DFT results

amorphous In-Ga-Zn oxide (In:Ga:Zn = 10:1:1), In atom (neighbours O at 2.13, 2.16, 2.17, 2.17 and 2.64 Å; H at 1.80 Å; nearest metal In at 3.22 Å; 1.8 Å from the defect) at interstitial H (charge -1; as H on metal; nearest metals In at 1.8 Å, In at 1.8 Å, In at 3.2 Å, In at 3.3 Å and In at 3.5 Å) by HSE06 on r²SCAN geometries (remark: such values missed their lab check, which had only other elements; a learned potential made the glass; usually not the lowest form at this charge; includes a lasting rearrangement of the glass) => quadrupole coupling C_Q of ¹¹⁵In 242 MHz, field-gradient asymmetry η 0.28
(111) face of silicon capped with hydrogen atoms, reaction SiH4(g) + H* → SiH3* + H2(g) (exchange with a surface group; the molecule's Si atom gives one of its own H atoms to the leaving group, and takes the surface's) at a surface Si atom, slab model with a 1.15 nm² lateral cell by ωB97M-V//r²SCAN+rVV10 with a CCSD(T) cluster correction (remark: not checked against measurements) => activation barrier (from the adsorbed state) 2.57 eV, transition-state energy (relative to the separated reactants) 2.40 eV, reverse barrier (from the adsorbed products) 2.61 eV, overall barrier (largest rise from any state to a later one, desorption included) 2.57 eV
amorphous Ta2O5 with 4.7 OH per nm², reaction O-H* + Hf(NMe2)4 → O-Hf(NMe2)3* + HNMe2 (Hf(NMe2)4 = tetrakis(dimethylamido)hafnium) at a full inhibitor layer of acetylacetone (enol) (bound by Hacac + OH* → C5H7O2* + H2O; 3.1 per nm²), 1.27 nm² cell, gas at 10 Pa by transition-state theory on rev-vdW-DF2//r²SCAN+rVV10 (remark: not checked against measurements; from a constrained structure, not a true saddle; one patch of a glass that a learned potential made; the slab has a lower form; with estimated vibrations) => Arrhenius activation energy of the reaction from the adsorbed state (250 °C) 0.70 eV, log10 of the rate constant of the reaction from the adsorbed state in s⁻¹ (250 °C) 1.7, log10 of the reverse rate constant in s⁻¹ (250 °C) 5.4, log10 of the reaction probability per collision (250 °C) -11.4
bare Ru(0001), H2O adsorbed on a full inhibitor layer of (dimethylamino)trimethylsilane (bound by SiMe3(NMe2) → SiC5H14N* + ½ H2; 1.9 per nm²), 1.57 nm² cell by r²SCAN+rVV10 => change in the cell's dipole moment on adsorption (positive if its positive end points outward) 0.03 e Å, change in work function on adsorption -0.05 eV, zero-point correction to the adsorption energy 0.07 eV, harmonic entropy of adsorption (250 °C, 1 bar) -140 J/(mol K)
α-SiO2(0001) (quartz) with 9.7 geminal Si–OH groups per nm², surface O atom (bonded to Si, and to Hf of the adsorbate; accepting an H bond from O; 0.4 Å above the adsorbate-free surface's top heavy atom) beside reacted HfCp(NMe2)3 (turned into C11H25HfN3 (with H2 from the slab, on O)), adsorbate coverage of 0.70 per nm² by r²SCAN on r²SCAN+rVV10 geometries (remark: other products may be lower) => Bader charge of O (ground state) -1.47 e, Bader charge of O (with the core hole, counting its charge) -0.85 e
OH-terminated amorphous HfO2 (6.7 OH nm⁻²), reaction O-H* + HfCp(NMe2)3 → O-Hf(C5H5)(NMe2)2* + HNMe2 (HfCp(NMe2)3 = (cyclopentadienyl)tris(dimethylamido)hafnium) at a full inhibitor layer of ethanol (bound by EtOH + OH* → C2H5O* + H2O; 5.9 per nm²), 1.19 nm² of surface per supercell by ωB97M-V//r²SCAN+rVV10 (remark: not checked against measurements; a surface atom is drawn up, over an unknown barrier; an unconfirmed saddle; one patch of a glass that a learned potential made) => transition-state energy (relative to the separated reactants) 1.59 eV, activation barrier (from the adsorbed state) 2.48 eV, shift of the transition-state energy by the inhibitor (inhibited less uninhibited surface, each at its best site) 3.40 eV
alpha-Al2O3 (R-3c), vacancy of Al, charge +2, spin 3/2, about C1 symmetry, nucleus: O with 3 Al at 1.85 to 1.95 Å, 3.06 Å from the atom with the most spin by HSE06 hybrid DFT (remark: a lower, rearranged state exists; the state is in doubt) => isotropic ¹⁷O hyperfine coupling a -17.1 MHz, axial ¹⁷O hyperfine coupling b (A∥ = a + 2b) -39.0 MHz, quadrupole coupling eQVzz/h of ¹⁷O -11.7 MHz, field-gradient asymmetry η 0.22, net spin on the atom (in its Voronoi cell) 0.740 electrons, net s spin on the atom (in its PAW sphere) 0.012 electrons
orthorhombic (oIII, Pca2_1) HfO2 with 1.56% of its oxygen sites left vacant without charge compensation, (001) film at +2% biaxial strain, Hf32O63 cell, uniform polarization reversal with the polar and spacer layers swapping roles by r²SCAN+rVV10 => volume per cation site (at the transition state) 34.21 Å³, computed band gap (at the transition state) 1.9 eV
gas-phase dissociation MoO2(OMe)2⁻ → MoO2(OMe) + OCH3⁻ by ωB97M-V//ωB97X-D3(BJ) (remark: not checked against measurements) => dissociation energy at 0 K 4.03 eV
amorphous In-Ga-Zn-O (In:Ga:Zn = 4:1:1), In atom (with a share of the trapped electrons; neighbours O at 2.10, 2.16, 2.23 and 2.34 Å; nearest metal In at 2.74 Å; 4.59 Å from the defect) at interstitial H (charge -1; as a hydroxyl; nearest metals Ga at 2.5 Å, In at 2.6 Å, In at 2.7 Å, Ga at 2.8 Å and In at 3.1 Å) by r2SCAN meta-GGA (remark: such values missed their lab check, which had only other elements; a learned potential made the glass; metals trap two of the electrons, and in HSE06 such forms are almost never as stable as charge +1; includes a lasting rearrangement of the glass; the sign means little, as η is near 1) => quadrupole coupling C_Q of ¹¹⁵In 263 MHz, field-gradient asymmetry η 0.96
Al(111) without adsorbates, recoil ejection of Al from the surface, kick 25° from the outward normal at a random open azimuth to the Al atom, which has 9 Al-Al bonds to the surface and is outermost, 0.83 nm² cell at 0 K by PBEsol on r²SCAN geometries (remark: the same calculation in r2SCAN missed its lab check on differences between elements' cohesive energies) => frozen-atom removal energy (to take neutral Al far away with every atom frozen) 4.41 eV
beta-Si3N4, interstitial Ti, charge 0, spin 1, about Ci symmetry, nucleus: Si with 4 N at 1.73 to 1.74 Å, 3.47 Å from the atom with the most spin, mean of 2 alike, the higher in isotropic coupling's size of 2 such by PBEsol on HSE06 geometries (remark: this charge is never the stable one; the isotropic part lacks core polarization) => isotropic ²⁹Si hyperfine coupling a -14.7 MHz, axial ²⁹Si hyperfine coupling b (A∥ = a + 2b) -0.45 MHz
rutile GeO2 (P42/mnm), vacancy of Ge, charge 0, spin 1, about Cs symmetry, nucleus: Ge with 6 O at 1.78 to 2.13 Å, 2.83 Å from the atom with the most spin by PBEsol on HSE06 geometries (remark: a lower, rearranged state exists; the state is in doubt; the ground state is unsure) => net spin on the atom (in its Voronoi cell) 0.015 electrons
hexagonal RuHfP by DFT (PBEsol) (remark: not checked against measurements; the lattice has imaginary phonons at 295 K in one or more functionals) => squared Drude plasma energy (along a) 4.06 eV², squared Drude plasma energy (along c) 20.0 eV²
AlMe3 adsorbed on GaN(10-10), with one F on each top Ga and one H on each top N, coverage 1.01 per nm², reacted: split into AlC2H6F (with F from the surface, on F) and CH3 (on Ga), 1 Al-C bond opened by ωB97M-V//r²SCAN+rVV10 (remark: not checked against measurements; counts from the monomer, though the vapour can be largely dimers; other products may be lower) => reactive adsorption energy from the gas (negative if exothermic) -2.77 eV
Hf5Si3 (P63/mcm) by rev-vdW-DF2 => energy of formation -0.7 eV per atom [lab value: formation enthalpy = -559 kJ/mol, or -0.724 eV/atom (298 K)]
gaseous Mo(NtBu)Me⁺, triplet, cation of: (tert-butylimido)(methyl)molybdenum by ωB97X-D3(BJ) => Mo-N distance 1.657 Å, Mo-C distance (center to ligand) 2.069 Å, C-Mo-N angle 100 degrees
bare TiN(100) slab, reaction [C2H6N]* + Ru(dmbd)(CO)3 → [C2H6N]Ru(dmbd)(CO)2* + CO (Ru(dmbd)(CO)3 = tricarbonyl(2,3-dimethylbutadiene)ruthenium) at a full inhibitor layer of bis(dimethylamino)dimethylsilane (bound by SiMe2(NMe2)2 → SiC4H12N* + C2H6N*; 1.1 per nm²), less one molecule per cell,, 1.78 nm² of surface per supercell by r²SCAN+rVV10 (remark: not checked against measurements; a lower path may exist; from a constrained structure, not a true saddle) => transition-state energy (relative to the separated reactants) 1.42 eV, activation barrier (from the adsorbed state) 3.11 eV
In2O3 (Ia-3) doped with titanium to 9.5×10²⁰ cm⁻³ (3.12% of the indium sites), ordered array of neutral impurities, 6 nearest-neighbor O, pure host's r2SCAN lattice, local symmetry 2, spin-orbit coupling neglected by HSE06 on r²SCAN geometries (remark: not checked against measurements; another form is close in energy, and other methods may prefer it) => mean energy of the lowest Ti d level in the conduction band (above the valence band edge) 4.74 eV, bottom of the lowest Ti d level in the conduction band (above the valence band edge) 4.63 eV, top of the lowest Ti d level in the conduction band (above the valence band edge) 4.96 eV, filling of the lowest Ti d level in the conduction band 0.0 %, share on Ti of the lowest Ti d level in the conduction band 67 %
amorphous In-Ga-Zn-O (In:Ga:Zn = 1:3:2), Ga atom (bonded to 4 O; 3.74 Å from the defect) at an O vacancy holding one H (charge +1; as H on metal; the missing O was bonded to 2 In and 1 Ga; nearest metals Ga at 1.8 Å, In at 2.1 Å, In at 2.2 Å, Ga at 3.1 Å and Ga at 3.2 Å) by r2SCAN meta-GGA (remark: such values missed their lab check; a learned potential made the glass) => quadrupole coupling C_Q of ⁷¹Ga 15.6 MHz, field-gradient asymmetry η 0.86
Ag single atom on suspended monolayer h-BN containing a four-atom vacancy cluster (N + 3 nearest neighbours) by r²SCAN+rVV10 (remark: this method missed its lab check) => binding energy (at its deepest site, against the free atom, positive if bound) 4.48 eV, energy relative to the free atom (at the transition state for passing through) -4.43 eV, energy relative to bulk Ag (at its deepest site) -1.31 eV, energy relative to bulk Ag (at the transition state for passing through) -1.27 eV, energy relative to an adatom on the pristine sheet (at its deepest site) -4.18 eV, energy relative to an adatom on the pristine sheet (at the transition state for passing through) -4.14 eV
pristine CoSi2(111) terminated by a complete Si–Co–Si triple layer, Cl atom (bonded to Si and Co of the surface) of reacted GeCl4 (split into Cl3Ge (on Co and Si) and Cl (on Co and Si)), adsorbate coverage of 0.91 per nm² by r²SCAN ΔSCF on r²SCAN+rVV10 geometries (remark: its lab check passed, but had no case like this; other products may be lower) => core-level Cl 2p3/2 binding energy (from the Fermi level, calibrated to one measured line) 198.81 eV
glassy InGaZnO4, O atom (neighbours Ga at 1.89 Å (which has 5 O), Zn at 2.11 Å (4 O), In at 2.18 Å (6 O), In at 2.20 Å (6 O)), melt-quench model no. 4, without defects by LAK ΔSCF on r²SCAN geometries (remark: not checked against measurements; a learned potential made the glass) => core-level O 1s binding-energy shift (relative to its element's mean in the defect-free film) -0.40 eV
cubic TiSrO3 (Pm-3m), interstitial H by DD-RSH-CAM (remark: a lower state may be missing; this method missed its lab check on levels) => emission width at 300 K (hole capture at charge 0) 0.64 eV